Simulation summary

Task: estimate the LDA result for AgTlS in Pnma.
Answer: calculated smallest direct gap 0.345 eV

Task: estimate the HISS result for Cs3VO4 in Imm2, orthorhombic.
Answer: calculated smallest direct gap 5.771 eV

Q: What does PBE0 give for Cu2ZnSiSSe3 in Cm, monoclinic (biaxial ε_∥ = +0.8%, (001) plane)?
A: The calculated smallest direct gap is 2.401 eV, the energy relative to the unstrained cell is 0.731 meV/atom and the mean in-plane stress, positive in tension is 0.706 GPa.

Task: estimate the LDA result for CsYHgF6 in P312 (+2% uniaxial strain along [0001], other dimensions held).
Answer: calculated smallest direct gap 3.447 eV